According to HISS, an O vacancy near the interface of SiO₂ deposited on the polar faces of Al₀.₂₅Ga₀.₇₅N (5.9 Å into the amorphous SiO2 from interface 1, the metal face, (0001), of Al0.25Ga0.75N against SiO2, total charge 0, reaction: among the atoms of Si-Si + a free H atom, a step that forms Si-H) (remark: one path at one site in one model; the start was held apart, and is no minimum; not checked against measurements) has an energy difference between final and initial states, E_f − Ei of -3.46 eV.